Relaxed structures from a DFT study of atomic Cl adsorbed on Si-terminated TaSi2(10-12) precovered with 11.8 Si per nm²

They can include metastable forms and reference structures, such as a clean host or a free molecule. Learned potentials proposed many of the starting structures, and made any amorphous part.

A slab (ClSi78Ta27), relaxed in rev-vdW-DF2 with the first 45 atoms held:
106
Lattice="14.3049 0 0 -4.6427 10.6756 0 0 0 25" pbc="T T F"
Si 10.787 1.638 6
Si 6.519 2.264 6.038
Si -0.298 5.197 6
Si 9.74 5.822 6.038
Si 2.923 8.755 6
Si -1.344 9.381 6.038
Si 13.721 0.529 6.488
Si 2.636 4.087 6.488
Si 5.857 7.646 6.488
Ta 8.317 0.564 6.88
Si 4.068 1.101 6.86
Ta 11.538 4.123 6.88
Si 7.289 4.66 6.86
Ta 0.454 7.681 6.88
Si 10.509 8.218 6.86
Ta 0.257 3.004 7.31
Ta 3.478 6.563 7.31
Ta 6.698 10.121 7.31
Ta 1.67 0.107 7.74
Ta 4.891 3.665 7.74
Ta 8.112 7.224 7.74
Si 9.069 3.049 7.759
Si -2.015 6.607 7.759
Si 1.205 10.166 7.759
Si 12.182 1.921 8.132
Si 1.098 5.48 8.132
Si 4.319 9.038 8.132
Si 6.761 2.045 8.581
Si 2.493 2.671 8.62
Si 9.981 5.604 8.581
Si 5.714 6.229 8.62
Si -1.103 9.162 8.581
Si 8.935 9.788 8.62
Si 9.695 0.936 9.069
Si -1.389 4.494 9.069
Si 1.831 8.053 9.069
Si 0.042 1.508 9.442
Si 3.263 5.067 9.442
Si 6.483 8.625 9.442
Ta 4.291 0.971 9.461
Ta 7.512 4.53 9.461
Ta 10.733 8.088 9.461
Ta 10.536 3.411 9.891
Ta -0.548 6.97 9.891
Ta 2.672 10.528 9.891
Si 5.047 3.47 10.303
Si 8.244 7.006 10.287
Ta 4.082 7.635 10.333
Si -2.828 10.56 10.288
Ta 11.936 0.52 10.356
Ta 0.86 4.083 10.353
Si 8.18 2.297 10.718
Si 11.389 5.869 10.668
Si 0.302 9.409 10.694
Si 5.971 6.021 11.136
Si 9.189 9.604 11.141
Si 2.751 2.481 11.159
Si 12.787 3.104 11.196
Si 4.903 10.144 11.183
Si 1.689 6.64 11.285
Si 5.681 1.355 11.628
Si 8.89 4.884 11.638
Si -2.156 8.425 11.66
Ta 3.554 4.948 12.023
Ta 0.315 1.404 12.05
Si 10.368 1.937 12.146
Si -0.737 5.498 12.126
Ta 6.772 8.495 12.098
Si 2.469 9.004 12.098
Ta 9.722 7.373 12.334
Ta 3.225 0.234 12.377
Ta 6.513 3.806 12.407
Ta 11.1 4.5 12.841
Ta 7.847 0.883 12.935
Si 4.267 7.365 12.949
Si 12.115 0.293 13.022
Si 1.212 3.905 12.978
Ta 0.055 8.037 12.952
Si 4.207 2.648 13.249
Si 7.402 6.182 13.296
Si -3.685 9.724 13.255
Si 0.888 10.435 13.518
Si 12.855 2.649 13.649
Si 8.94 3.259 13.679
Si -2.435 6.872 13.708
Si 5.272 10.165 13.662
Si 1.846 1.689 14.188
Si 5.153 5.194 14.234
Si 2.379 8.016 14.437
Si 8.492 8.683 14.355
Si 0.202 5.796 14.471
Si 2.567 5.622 14.605
Si 9.354 6.322 14.728
Si 6.013 7.672 14.724
Si 13.89 0.495 14.781
Si -1.314 9.778 14.753
Si 6.916 3.037 14.868
Si -1.737 4.412 15.152
Si 6.771 0.777 15.412
Si 3.556 2.709 15.536
Si 3.771 9.749 15.522
Si 10.164 4.257 15.59
Si -1.231 7.567 15.591
Si 4.516 0.611 16.139
Si 4.001 4.895 16.383
Cl 4.458 0.149 18.173

A slab (ClSi78Ta27), relaxed in rev-vdW-DF2 with the first 45 atoms held:
106
Lattice="14.3049 0 0 -4.6427 10.6756 0 0 0 25" pbc="T T F"
Si 10.787 1.638 6
Si 6.519 2.264 6.038
Si -0.298 5.197 6
Si 9.74 5.822 6.038
Si 2.923 8.755 6
Si -1.344 9.381 6.038
Si 13.721 0.529 6.488
Si 2.636 4.087 6.488
Si 5.857 7.646 6.488
Ta 8.317 0.564 6.88
Si 4.068 1.101 6.86
Ta 11.538 4.123 6.88
Si 7.289 4.66 6.86
Ta 0.454 7.681 6.88
Si 10.509 8.218 6.86
Ta 0.257 3.004 7.31
Ta 3.478 6.563 7.31
Ta 6.698 10.121 7.31
Ta 1.67 0.107 7.74
Ta 4.891 3.665 7.74
Ta 8.112 7.224 7.74
Si 9.069 3.049 7.759
Si -2.015 6.607 7.759
Si 1.205 10.166 7.759
Si 12.182 1.921 8.132
Si 1.098 5.48 8.132
Si 4.319 9.038 8.132
Si 6.761 2.045 8.581
Si 2.493 2.671 8.62
Si 9.981 5.604 8.581
Si 5.714 6.229 8.62
Si -1.103 9.162 8.581
Si 8.935 9.788 8.62
Si 9.695 0.936 9.069
Si -1.389 4.494 9.069
Si 1.831 8.053 9.069
Si 0.042 1.508 9.442
Si 3.263 5.067 9.442
Si 6.483 8.625 9.442
Ta 4.291 0.971 9.461
Ta 7.512 4.53 9.461
Ta 10.733 8.088 9.461
Ta 10.536 3.411 9.891
Ta -0.548 6.97 9.891
Ta 2.672 10.528 9.891
Si 5.048 3.461 10.305
Si 8.243 7.007 10.28
Ta 4.08 7.639 10.337
Si -2.828 10.557 10.285
Ta 11.938 0.519 10.356
Ta 0.862 4.082 10.358
Si 8.187 2.293 10.714
Si 11.39 5.865 10.666
Si 0.3 9.412 10.701
Si 5.97 6.024 11.132
Si 9.19 9.602 11.135
Si 2.751 2.479 11.159
Si 12.788 3.104 11.191
Si 4.903 10.145 11.175
Si 1.689 6.649 11.292
Si 5.675 1.349 11.64
Si 8.9 4.883 11.628
Si -2.149 8.415 11.659
Ta 0.309 1.393 12.05
Ta 3.546 4.949 12.049
Si 10.374 1.937 12.149
Si -0.745 5.495 12.117
Ta 6.769 8.495 12.102
Si 2.448 9.022 12.097
Ta 9.723 7.373 12.317
Ta 3.224 0.222 12.367
Ta 6.527 3.803 12.399
Ta 11.103 4.499 12.844
Ta 7.845 0.894 12.937
Si 4.272 7.395 12.944
Si 12.142 0.291 13.018
Si 1.183 3.867 12.988
Ta 0.055 8.041 12.955
Si -3.677 9.719 13.238
Si 4.212 2.649 13.26
Si 7.44 6.186 13.275
Si 12.861 2.646 13.64
Si 5.293 10.218 13.643
Si 0.87 10.451 13.606
Si 8.937 3.265 13.667
Si -2.455 6.878 13.698
Si 5.235 5.287 14.15
Si 1.886 1.658 14.182
Si 8.507 8.691 14.339
Si 2.434 5.731 14.468
Si 0.097 5.761 14.462
Si 2.413 8.106 14.454
Si 9.361 6.352 14.732
Si 6.04 7.673 14.727
Si 13.912 0.479 14.79
Si 6.896 2.979 14.831
Si -1.245 9.806 14.779
Si -1.765 4.344 15.192
Si 6.767 0.754 15.438
Si 3.831 9.815 15.504
Si 3.701 2.377 15.568
Si 10.124 4.268 15.579
Si -1.255 7.586 15.569
Si 3.87 4.664 15.967
Si 4.64 0.369 16.489
Cl 4.242 5.471 17.843
